Calculated properties

ωB97M-V//r2SCAN+rVV10 run on W(CO)6 adsorbed on fluorinated α-Al2O3(0001), with 15.3 bridging F per nm², coverage 0.73 per nm², intact (remark: not checked against measurements) finished: energy of adsorption, negative when adsorption is favorable = -0.41 eV
rev-vdW-DF2//r2SCAN+rVV10 run on thiophene adsorbed on amorphous SiO2 with 4.1 OH per nm², coverage 0.69 per nm², intact (remark: the same calculation in r2SCAN+rVV10 missed its lab check; one small patch, and a learned potential made the glass; the surface is metastable, as it has a lower form) finished: energy of adsorption, negative when adsorption is favorable = -0.61 eV
RPBE-D3//r2SCAN+rVV10 run on HCl adsorbed on chlorinated monoclinic HfO2(-111), with 2.3 terminal Cl and 6.9 bridging Cl per nm², coverage 0.76 per nm², intact (remark: not checked against measurements) finished: energy of adsorption, negative when adsorption is favorable = -0.25 eV
r2SCAN+rVV10 run on SiH2I2-adsorbed hydroxylated anatase TiO2 (001) surface, 4.7 terminal OH groups/nm², adsorbed as the whole molecule, 0.78 per square nanometre (remark: not checked against measurements; the real surface's reconstruction is left out; at best metastable, as a reacted form is lower in r2SCAN+rVV10) finished: energy of adsorption, negative when adsorption is favorable = -0.57 eV
rev-vdW-DF2//r2SCAN+rVV10 run on SiMe3(NEt2) adsorbed on diamond(100)-(2×1), with one H on each dimer atom, adsorbed as the whole molecule, 0.99 per square nanometre (remark: not checked against measurements) finished: energy of adsorption, negative when adsorption is favorable = -0.51 eV
RPBE//rev-vdW-DF2 run on (CH3)3CNH2 adsorbate on Ir(111) (remark: the same calculation in rev-vdW-DF2 missed its lab check) finished: Ead (negative = bound) = -0.43 eV, formation energy w.r.t. CH4(g) + NH3(g) + H2(g) = 2.90 eV
optB88-vdW//rev-vdW-DF2 run on CH3CHO adsorbed on Co/Si-terminated CoSi2(110) (remark: the same calculation in rev-vdW-DF2 missed its lab check) finished: Ead (negative = bound) = -1.84 eV, formation energy w.r.t. CH4(g) + H2O(g) + H2(g) = 0.65 eV
rev-vdW-DF2 run on EtI adsorbed on W(110), with half a layer of O in threefold hollows (2×1), adsorbed as the whole molecule, 0.88 per square nanometre (remark: not checked against measurements) finished: energy of adsorption, negative when adsorption is favorable = -0.83 eV
optB88-vdW//rev-vdW-DF2 run on SiBr3CH3 on the Si/Ti-terminated C54 TiSi2(131) surface (a < b < c setting) (remark: the same calculation in rev-vdW-DF2 missed its lab check) finished: Ead (negative = bound) = -1.25 eV, formation energy ΔEf with respect to gaseous CH4, SiH4, HBr and H2 = -3.57 eV
r2SCAN+rVV10 run on AlMe3 adsorbed on a free monolayer of MoS2, with one top S in 16 missing, coverage 0.72 per nm², intact (remark: not checked against measurements; counts from the monomer, though the vapour can be largely dimers) finished: energy of adsorption, negative when adsorption is favorable = -0.65 eV
RPBE//rev-vdW-DF2 run on H2 adsorbed on Al-terminated RuAl(100) precovered with 1.9 tmm per nm², 1.07 nm² cell, tmm: trimethylenemethane (remark: the same calculation in rev-vdW-DF2 missed its lab check on clean surfaces) finished: Ead (negative = bound) = 0.02 eV, coverage-induced change in adsorption energy from the clean surface (positive if weaker) = 0.01 eV
rev-vdW-DF2 run on SiH3Br adsorbed on Mo(111) (remark: this method missed its lab check) finished: Ead (negative = bound) = -2.08 eV, formation energy w.r.t. SiH4(g) + HBr(g) + H2(g) = -2.81 eV
r2SCAN+rVV10 run on TiCl4 adsorbed on H-terminated Ge(100)-(2×1) with one H per dimer atom, adsorbed as the whole molecule, 0.78 per square nanometre (remark: not checked against measurements) finished: energy of adsorption, negative when adsorption is favorable = -0.43 eV
RPBE-D3//r2SCAN+rVV10 run on SiMe3(NMe2) adsorbed on a free monolayer of WS2, adsorbed as the whole molecule, 0.72 per square nanometre (remark: not checked against measurements) finished: energy of adsorption, negative when adsorption is favorable = -0.63 eV
r2SCAN+rVV10 run on Nb(OEt)5 adsorbed on bare Cu(111), adsorbed as the whole molecule, 0.67 per square nanometre (remark: this method missed its lab check; counts from the monomer, though the vapour can be largely dimers) finished: energy of adsorption, negative when adsorption is favorable = -1.80 eV
r2SCAN+rVV10 run on BuPO3H2 adsorbed on Ru(0001), with a full layer of H in fcc hollows, coverage 0.63 per nm², intact (remark: not checked against measurements) finished: energy of adsorption, negative when adsorption is favorable = -0.83 eV
RPBE//rev-vdW-DF2 run on SiH3Cl* on the Si-terminated RhSi(011) surface (MnP structure type, axes b < a < c) (remark: the same calculation in rev-vdW-DF2 missed its lab check; some starts fell apart, so it may be short-lived) finished: Ead (negative = bound) = 0.08 eV, formation energy w.r.t. SiH4(g) + HCl(g) + H2(g) = -0.60 eV
r2SCAN+rVV10 run on NO on a distorted clean cubic TaN(100) surface, adsorbed as the whole molecule, 0.65 per square nanometre (remark: this method missed its lab check; the program warned about an electronic state; the thin slab distorts; the surface is metastable, as it has a lower form; a bond of the surface opens) finished: energy of adsorption, negative when adsorption is favorable = -3.47 eV
RPBE run on atomic N adsorbed on bare TiN(100), coverage 0.86 per nm² (remark: the same calculation in r2SCAN+rVV10 missed its lab check; a bond of the surface opens) finished: energy of adsorption, negative when adsorption is favorable = -3.77 eV, adsorption energy per half N2 molecule consumed, free N2 as reference = 1.30 eV
r2SCAN+rVV10 in VASP run on dicobalt hexacarbonyl tert-butylacetylene adsorbed on Si(100)-(2×1), with one Cl on each dimer atom, adsorbed as the whole molecule, 0.42 per square nanometre (remark: not checked against measurements) finished: energy of adsorption, negative when adsorption is favorable = -0.66 eV
HSE06-D3//r2SCAN+rVV10 run on AlMe2(OiPr) adsorbed on bare MgO(100), adsorbed as the whole molecule, 0.71 per square nanometre (remark: not checked against measurements; counts from the monomer, though the vapour can be largely dimers) finished: energy of adsorption, negative when adsorption is favorable = -3.03 eV
r2SCAN+rVV10//rev-vdW-DF2 run on CpH adsorbed on Al-terminated Al3Ta(110) (remark: the same calculation in rev-vdW-DF2 missed its lab check) finished: Ead (negative = bound) = -0.89 eV, formation energy referenced to gas-phase CH4 and H2 = 5.87 eV
rev-vdW-DF2 run on HfCl4 on the bare TiC(100) surface, adsorbed as the whole molecule, 0.82 per square nanometre (remark: the same calculation in r2SCAN+rVV10 missed its lab check) finished: energy of adsorption, negative when adsorption is favorable = -2.56 eV
RPBE//rev-vdW-DF2 run on cyclo[C(CH2)CHCHCHCH] adsorbate on PtSi(011) with Si termination (axes b < a < c) (remark: the same calculation in rev-vdW-DF2 missed its lab check) finished: Ead (negative = bound) = -1.64 eV, formation energy referenced to gas-phase CH4 and H2 = 6.79 eV